rev-vdW-DF2 with HSE06 band edges run on α-arsenic telluride (C2/m), Zr substituting for As, on the 4i site with 6 Te neighbours at a mean 2.87 Å, with the pure elements as reservoirs (remark: not checked against measurements) finished: formation energy with Fermi level in mid gap = -2.16 eV, most stable charge with Fermi level in mid gap = 1 e
HSE06 hybrid DFT run on rutile TiO2 (P42/mnm), Fe on Ti's site, charge +2, spin 2, about Cs symmetry, nucleus: O with 1 Fe at 1.76 Å and 2 Ti at 2.08 to 2.18 Å, 1.76 Å from the atom with the most spin, mean of 2 alike finished: net p spin on the atom (in its PAW sphere) = 0.209 electrons
r²SCAN ΔSCF on r²SCAN+rVV10 geometries run on bare Si(100), with buckled dimers (p(2×2)), surface Si atom (bonded to 3 Si, and to Cl of the adsorbate; 0.3 Å below the adsorbate-free surface's top heavy atom) beside reacted Si2Cl6 (split into Cl5Si2 (on Si) and Cl (on Si)), coverage 0.85 per nm² (remark: its lab check passed, but had no case like this; other products may be lower) finished: core-level Si 2p3/2 binding energy (from the vacuum level of the adsorbate-free surface, calibrated to one measured line) = 105.13 eV, core-level Si 2p3/2 binding-energy shift (relative to the substrate's own line) = 0.89 eV, initial-state part of the Si 2p3/2 shift (relative to the substrate's own line) = 0.69 eV, final-state (screening) part of the Si 2p3/2 shift (relative to the substrate's own line) = 0.20 eV
r2SCAN meta-GGA run on polar orthorhombic (space group No. 29) HfO₂ co-substituted with Gd (6.25% of cation sites) and Ce (3.12% of cation sites) plus compensating O-site vacancies (1.56% of O sites), stress-free, one quasi-random Hf29Gd2CeO63 cell, single domain, axis 1 the long one and 3 along the polarization as counted from fluorite (remark: not checked against measurements) finished: elastic constant C44 = 87 GPa, elastic constant C55 = 79 GPa, elastic constant C66 = 114 GPa
HSE06 hybrid DFT run on 2H-aluminum nitride, Hg substituting for Al, net spin 1 μB at charge 0 and 0 μB at charge -1 (remark: such values missed their lab check) finished: relaxation energy (charge 0, from the geometry of charge -1) = 0.55 eV, Huang Rhys factor (charge 0, from the geometry of charge -1) = 15, effective phonon energy (charge 0, along the 0/-1 configuration coordinate) = 26 meV, relaxation energy (charge -1, from the geometry of charge 0) = 0.59 eV, Huang Rhys factor (charge -1, from the geometry of charge 0) = 16, effective phonon energy (charge -1, along the 0/-1 configuration coordinate) = 28 meV
HSE06 ΔSCF on r²SCAN+rVV10 geometries run on hydroxylated (-111) face of monoclinic-phase HfO₂ bearing 2.3 terminal and 2.3 bridging OH groups per square nanometer, Cl atom (in ClF, which has no bond to the surface; bonded to F) of reacted ClF3 (split into ClF2 (on Hf) and F (on Hf)), coverage 0.76 per nm² (remark: not checked against measurements; other products may be lower; less sure, as electrons probably drifted into a level that the hole pulls down) finished: core-level Cl 2p3/2 binding-energy shift (relative to Cl bonded to 3 F in gaseous ClF3) = -6.98 eV
harmonic transition-state theory on r²SCAN+rVV10//rev-vdW-DF2 run on surface reaction CH₂C(CH₂)CO_ads → CH₂CCH₂_ads + CO_ads over Ru(10-11) (remark: the same calculation in rev-vdW-DF2 missed its lab check on barriers) finished: log10 of the forward rate constant in s⁻¹ (200 °C) = 8.0, log10 of the forward rate constant in s⁻¹ (300 °C) = 9.1, log10 of the forward rate constant in s⁻¹ (400 °C) = 9.8, log10 of the backward rate constant in s⁻¹ (300 °C, per site at unit coverages) = 1.1
r²SCAN + Boltzmann transport run on Si-terminated fluorite CoSi2(100) roughened by a half-monolayer strip of its own atoms between two straight steps, steps about 15.0 Å apart, 113 Å² surface cell (remark: this method missed its lab check on pure metals; the bare face reconstructs in this cell) finished: diffuseness 1 - p of electron scattering (share of drift momentum lost, 0 if specular) = 0.466, added resistivity times thickness per surface of a thick film (averaged over current directions) = 7.64 μΩ cm nm, added resistivity times thickness per surface of a thick film (current along [011], parallel to the steps) = 3.86 μΩ cm nm, added resistivity times thickness per surface of a thick film (current along [01-1], across the steps) = 11.34 μΩ cm nm
LDA on r²SCAN+rVV10 geometries run on ferroelectric o-phase (Pca21) Hf₀.₅Zr₀.₅O₂ (111) layer between two grounded Ru (0001) contacts, 6 cation planes thick, ordered alloy, hcp Ru strained to fit the film, abrupt single-domain model, polarization counted from cubic fluorite, with 1/2 O added and 1/2 H added for each outermost cation at its top interface, polarized away from the top interface (remark: not checked against measurements; includes any change in the interface's reconstruction) finished: energy change from the stoichiometric interface (relative to O2 and H2 at 0 K, uncorrected) = -3.14 eV per OH added
r2SCAN meta-GGA run on amorphous InGaZnO₄ with a low mass density of 5.24 g cm⁻³, O atom (bonded to 2 In and 1 Zn at 1.97 to 2.10 Å), defect-free, quenched sample 4 (remark: such values missed their lab check; a learned potential made the glass; the sign means little, as η is near 1) finished: quadrupole coupling C_Q of ¹⁷O = 4.79 MHz, field-gradient asymmetry η = 0.97
rev-vdW-DF2//r²SCAN+rVV10 run on clean TiN(100), reaction [C2H6N]* + Mo(C6H6)2 → [C2H6N]Mo(C6H6)* + C6H6 at a full inhibitor layer of bis(dimethylamino)dimethylsilane (bound by SiMe2(NMe2)2 → SiC4H12N* + C2H6N*; 1.1 per nm²), less one molecule per cell,, 1.78 nm² cell (remark: not checked against measurements; from a constrained structure, not a true saddle; its electronic state is in doubt) finished: activation barrier (from the adsorbed state) = 2.36 eV
PBEsol on HSE06 geometries run on alpha-quartz silica (P3₂21), Fe substituting for Si, charge +1, spin 3/2, about C2 symmetry, nucleus: O with 2 Si at 1.60 to 1.63 Å, 4.22 Å from the atom with the most spin, mean of 2 alike, the lower in isotropic coupling's size of 2 such finished: isotropic ¹⁷O hyperfine coupling a = -0.70 MHz, axial ¹⁷O hyperfine coupling b (A∥ = a + 2b) = -0.66 MHz, quadrupole coupling eQVzz/h of ¹⁷O = -4.98 MHz, net spin on the atom (in its Voronoi cell) = 0.009 electrons
r²SCAN+rVV10 run on (Si2Ga)≡N• dangling bond near the Si₃N₄/polar GaN interfaces, 1.3 Å into the amorphous Si3N4 from interface 1, the Ga face, (0001), of GaN against Si3N4, total charge 0, reaction: N• + H2 → N-H + H (remark: one path at one site in one model; the start was held apart, and is no minimum; the H2 is bound to the site; the released atom ends up bonded, not free; not checked against measurements) finished: reaction energy (final less initial state) = -0.42 eV
r²SCAN+rVV10 run on layered hexagonal ZnO (layers constrained to be planar) with 50% of all cations replaced by Mg, exclusively in alternate basal planes, stress-free, Zn24Mg24O48 cell finished: volume per cation site = 22.12 Å³, c/a ratio = 1.232
r2SCAN meta-GGA run on amorphous InZnO_x (In/Zn = 1/3), Zn atom (bonded to 4 O; 3.34 Å from the defect) at an O vacancy (charge +2; the missing O was bonded to 1 In and 3 Zn; nearest metals Zn at 2.0 Å, Zn at 2.3 Å, In at 2.6 Å, Zn at 2.7 Å and Zn at 3.3 Å) (remark: such values missed their lab check; a learned potential made the glass; the sign means little, as η is near 1) finished: quadrupole coupling C_Q of ⁶⁷Zn = -24.6 MHz, field-gradient asymmetry η = 0.97
LAK on r²SCAN geometries run on InGaZnO4 (R3m) with W on 11.1% of the In sites (1.4×10²¹ cm⁻³), crystal with Ga and Zn in separate layers, periodic array of neutral dopants, at the undoped r2SCAN lattice, site symmetry m, no spin-orbit coupling (remark: the same calculation in HSE06 missed its lab check; dopant states pin the Fermi level, so the carrier count is an estimate) finished: calculated change in the band gap on doping (between the host-like band edges) = 0.054 eV